{"compound": "Cs3AgSn4", "space_group": "Imm2", "method": "r2SCAN", "formation energy [eV per atom]": -0.3}
{"compound": "LiZrTiSi2", "space_group": "P42/mnm", "method": "PBE", "formation energy [eV per atom]": -0.6}
{"compound": "BaAgP", "space_group": "P63/mmc", "method": "HSEsol", "formation energy [eV per atom]": -0.9}
{"compound": "CaCu3(OH)6Cl2", "space_group": "C2", "method": "r2SCAN+rVV10", "formation energy [eV per atom]": -1.3}
{"compound": "Na2PtSe2", "space_group": "C2/m", "method": "r2SCAN+rVV10", "formation energy [eV per atom]": -0.9}
{"compound": "Li2CO3", "space_group": "C2", "method": "r2SCAN+rVV10", "formation energy [eV per atom]": -2.0, "observed": "Li2CO3 (C2/c): formation enthalpy = -1215.9 kJ/mol (298 K)"}
{"compound": "ScNi4Cd", "space_group": "F-43m", "method": "r2SCAN", "formation energy [eV per atom]": -0.3}
{"compound": "cobalt oxyfluoride (CoOF)", "space_group": "Pmn21", "method": "r2SCAN+U", "formation energy [eV per atom]": -1.6}
{"compound": "Cu(OH)F", "space_group": "P21", "method": "r2SCAN+rVV10", "formation energy [eV per atom]": -1.3}
{"compound": "KCuS", "space_group": "Pnma", "method": "PBE", "formation energy [eV per atom]": -0.8}
{"compound": "EuPdSi", "space_group": "P213", "method": "r2SCAN", "formation energy [eV per atom]": -0.9}
{"compound": "CsTl2Cl3", "space_group": "P-3m1", "method": "PBE", "formation energy [eV per atom]": -1.3}
{"compound": "ZrOs2Si2", "space_group": "I4/mmm", "method": "r2SCAN", "formation energy [eV per atom]": -0.7}
{"compound": "Co4I3Br9", "space_group": "R32", "method": "r2SCAN", "formation energy [eV per atom]": -0.4}
{"compound": "Ni5W2O12", "space_group": "R-3", "method": "r2SCAN+U", "formation energy [eV per atom]": -1.5}
{"compound": "Heusler ScNi2Sn", "space_group": "Fm-3m", "method": "BEEF-vdW", "formation energy [eV per atom]": -0.6}
{"compound": "MgTa2O4", "space_group": "Pmma", "system": "without spin polarization", "method": "r2SCAN", "formation energy [eV per atom]": -2.7}
{"compound": "Ce2Ni2In", "space_group": "P4/mbm", "method": "r2SCAN", "formation energy [eV per atom]": -0.5}
{"compound": "WO3", "space_group": "Pnma", "method": "PBE", "formation energy [eV per atom]": -2.2, "observed": "WO3 (P21/c): formation enthalpy = -201.45 kcal/mol (298 K, yellow form)"}
{"compound": "CsRbCl2", "space_group": "R-3m", "method": "PBE", "formation energy [eV per atom]": -2.0}
{"compound": "Bi2GaTe3Cl3", "space_group": "R-3", "system": "without spin polarization", "method": "r2SCAN+rVV10", "formation energy [eV per atom]": -0.7}
{"compound": "Tl4Ba3O5", "space_group": "R3m", "method": "r2SCAN+rVV10", "formation energy [eV per atom]": -1.8}
{"compound": "orthorhombic perovskite SRO", "method": "r2SCAN", "formation energy [eV per atom]": -2.1}
{"compound": "Cs2AuAs", "space_group": "Cmcm", "method": "r2SCAN", "formation energy [eV per atom]": -0.6}